1. (101)-oriented α-cristobalite SiO$_2$ with a single-silanol surface concentration of 4.9 × 10¹⁴ cm⁻², surface O atom (bonded to H and Si, and to Hf of the adsorbate; 0.2 Å below the adsorbate-free surface's top heavy atom) beside the adsorbed product of the step O-Hf(MeCp)2(OMe)* + O3 → O-Hf(MeCp)(OMe)(MeCpO3)* (earlier: Hf(MeCp)2Me(OMe) binds at O-H and loses Me as CH4), θ = 0.61 nm⁻²: r²SCAN ΔSCF on r²SCAN+rVV10 geometries (remark: its lab check passed, but had no case like this; the product may have lower forms) O 1s BE (vs. E$_{vac}$ of the adsorbate-free surface, one-point calibration to experiment) 538.98 eV, ΔE$_B$(O 1s) relative to the substrate line 1.00 eV, initial-state component of the O 1s binding energy shift with respect to the substrate line 0.96 eV, final-state (screening) contribution to the O 1s binding energy shift from the substrate line 0.04 eV
2. OH-terminated α-Al$_2$O$_3$(1$\bar{1}$02) with terminal and bridging OH densities of 4.1 and 4.1 nm⁻², respectively, surface O atom (bonded to H and 3 Al; donating an H bond to O; 1.3 Å below the surface's top heavy atom; one of 5 alike): r²SCAN ΔSCF on r²SCAN+rVV10 geometries vacuum-referenced O 1s core-level binding energy calibrated against one experimental peak 537.24 eV, ΔE$_B$(O 1s) relative to the substrate line 1.41 eV, initial-state component of the O 1s binding energy shift with respect to the substrate line 0.97 eV, final-state (screening) contribution to the O 1s binding energy shift from the substrate line 0.44 eV
3. adsorbate-free Ru (0001) facet, O atom (in C9H10O3Ru; bonded to C, and to Ru of the surface) of reacted tricarbonyl(2,3-dimethylbutadiene)ruthenium (split into C8H10O2Ru (on Ru) and CO (on Ru)), θ = 0.99 nm⁻²: PBEsol ΔSCF on r²SCAN+rVV10 geometries (remark: its lab check passed, but had no case like this; other products may be lower) BE(O 1s) relative to the Fermi edge with single-line experimental calibration 530.76 eV
4. amorphous HfO2 with 6.7 OH per nm², surface O atom (bonded to 2 H and Hf; donating an H bond to Br, donating an H bond to O; 0.1 Å below the adsorbate-free surface's top heavy atom) beside reacted HBr (split into Br (with no bond to the surface) and H (on O)), coverage 0.84 per nm²: PBEsol ΔSCF on r²SCAN+rVV10 geometries (remark: its lab check passed, but had no case like this; one small patch, and a learned potential made the glass; other products may be lower) O 1s BE (vs. E$_{vac}$ of the adsorbate-free surface, one-point calibration to experiment) 537.40 eV, ΔE$_B$(O 1s) relative to the substrate line 2.89 eV